Simulation summary

* amorphous Ta2O5 with 4.7 OH per nm², reaction O-Ta(NtBu)(NEt2)2* + H2O → O-Ta(NtBu)(NEt2)(OH)* + HNEt2 (co-reactant's ligand exchange; following O-H* + Ta(NtBu)(NEt2)3 → O-Ta(NtBu)(NEt2)2* + HNEt2; the grafted Ta is bonded to one O of the surface), 1.27 nm² cell: r2SCAN+rVV10 (remark: one patch of a glass that a learned potential made; the starting surface has a lower form) d(H–N) at the TS (bond formed) 1.39 Å, d(Ta–O) at the TS (bond formed) 2.18 Å, TS bond length of the O–H bond that is cleaved 1.14 Å, TS bond length of the Ta–N bond that is cleaved 2.17 Å, lower bound on the imaginary mode frequency at the first-order saddle point 882 cm⁻¹
* elementary step Al(dmap)I2* → AlI₂* + dmap* on NiAl(100) (Al termination), dmap: 1-dimethylamino-2-propoxide: RPBE//rev-vdW-DF2 (remark: this method puts whole depositions too far uphill; an adsorbate has partly split) ΔrE for separately adsorbed species 0.04 eV
* β-carborundum, I incorporated on the C sublattice (I(C)), charge +1: r2SCAN + T-matrix (remark: not checked against measurements; the defect's scattering is probably a little low; a charged defect's resonance can depend on the cell's size) lowest-lying phonon scattering resonance frequency, phase-shift derived, sharp or broad 3.2 THz
* Ti(N(CH3)2)3Cp adsorbed on N/Ti-terminated TiN(100): r2SCAN+rVV10//rev-vdW-DF2 (remark: the same calculation in rev-vdW-DF2 missed its lab check on binding energies) free energy of adsorption with harmonic vibrational contributions at 200 °C and 10 Pa 0.04 eV, free energy of adsorption with harmonic vibrational contributions at 300 °C and 10 Pa 0.40 eV, free energy of adsorption with harmonic vibrational contributions at 400 °C and 10 Pa 0.77 eV